a-La0.7Ti0.3ON0.43 on GaN / r2SCAN (remark: a learned potential made the glass) / insulator density 5.390 g/cc / ion-clamped dielectric constant of the insulator 4.971